DFT results

| Crystal | Symmetry | System | measured | Theory | Remark | Result |
|---|---|---|---|---|---|---|
| In3P2Sb | I-4m2 | (100) surface, 6.5 Å film | - | DFT-PBEsol | - | electron affinity 4.63 eV |
| trigonal Ge3N4 (germanium(IV) nitride) | P31c, No. 159 | V_Ge[0] center (site 1 of 2), cell size N_atoms = 28 | - | DFT-r2SCAN | - | mean outward shift of the defect site's first shell of neighbours 0.102 Å; largest shift of a host atom 0.529 Å |
| trigonal Zn2MgO3 | P3m1, No. 156 | Mg_i[0] center, +0.75% equibiaxial strain in (0001) ∥ cubic {111}, supercell size: 24 atoms | - | DFT-PBE | - | largest shift of a host atom 2.350 Å |
| CrTa3Te7Se | - | sheet | - | DFT-PBE | doubtful | work function 4.35 eV |
| Cu2O | Pn-3m | (111) surface, 7.2 Å film | - | MACE-MPA-0 (machine-learned potential) | - | surface energy 0.79 J/m2 |
| WMoO6 | P4mm | - | - | AM05+U | - | calculated widest gap near the Fermi level 0.302 eV; calculated gap between filled and empty levels 0.302 eV |
| Fe9Co7 | Pm-3m | Pt substituting for Fe (next to 8 Fe), 1 in 18 | - | DFT-PBEsol | - | lattice constant a 5.630 Å; mean distance from the doped site to its 8 nearest neighbours 2.522 Å; change in volume per atom 1.601 % |
| tetragonal Ga3As2P(100) | I-4m2, No. 119 | slab thickness = 8.0 Å | - | DFT-PBE | - | ionization energy 5.05 eV |
| cubic Hf4CN3 | Pm-3m, No. 221 | - | - | DFT-PBEsol | - | density of states within about 0.4 eV of the Fermi level 0.260 states/eV per atom |
| monoclinic ZnMgO2 | Pm, No. 6 | - | - | DFT-PBE | - | mean distance from Mg to its 6 nearest neighbours 2.128 Å |
| HgS | P63mc | - | HgS (cinnabar, P3121): formation enthalpy = -13.9 kcal/mol (298 K) | r²SCAN+D3(BJ) | doubtful: it includes the strain energy of another functional's geometry | energy of formation -0.29 eV/atom |
| YScFe4 | F-43m | neutral Sc vacancy, 24-atom cell, from the pure elements | - | MACE-MPA-0 (machine-learned potential) | - | defect formation energy 2.30 eV |
| tetragonal strontium disilicide | - | - | - | PBE+D3 | - | density of states within about 0.2 eV of the Fermi level 0.304 states/eV per atom |
| monoclinic Pb6Se2STe3 | Cm, No. 8 | - | - | DFT-r2SCAN | - | energy of mixing from Pb2SeTe and Pb2STe in the Cm structure -0.781 meV/atom |
| orthorhombic Mn3MgF8 | Immm, No. 71 | O_i[0] center, 24-atom supercell, elemental reference states | - | DFT-PBE | doubtful | defect formation energy 0.47 eV |
| trigonal Pb2SbAs3O12 | P312, No. 149 | - | - | DFT (LDA) | - | hole mass (harmonic mean over directions) 0.629 m_e |
| ScN (scandium mononitride) | - | (001) film, about 11 Å thick, with indium in place of the outermost scandium | - | DFT-HSE06 | - | electron affinity 3.26 eV |
| ZnMnS2 | - | (110) film, approximately 7 Å thick, {100} in cubic notation, with tin replacing the outermost manganese | - | DFT-PBE | doubtful | spin polarisation near the Fermi level 47.31 % |
| trigonal MoTiC | P3m1, No. 156 | - | - | optB86b-vdW | doubtful: it includes the strain energy of another functional's geometry | energy of formation -0.51 eV/atom |
| cubic barium tin oxide | - | - | a = 4.12 Å (perovskite), density = 7.23 g/cm³ (cubic perovskite, calculated from measured lattice constant) | DFT-PBE | - | lattice constant a 4.179 Å; density 6.918 g/cm³; mean distance to the nearest neighbour 2.263 Å; mean distance from Ba to its 12 nearest neighbours 2.955 Å |
| BN (boron nitride) | - | sheet | - | DFT-HSE06 | - | electron affinity 1.00 eV |
| ZnSe (zinc(II) selenide) | - | (110) film, slab thickness of about 10 Å | - | revTPSS | - | ionization energy 5.70 eV |
| hcp ruthenium metal | P6_3/mmc, No. 194 | V_Ru[0] center, 36-atom supercell, elemental reference states | - | EAM (force field) | - | defect formation energy 2.18 eV |
| hexagonal PbTaSe2(11-20) | P-6m2, No. 187 | slab thickness = 10.2 Å | - | DFT (LDA) | - | work function 4.31 eV |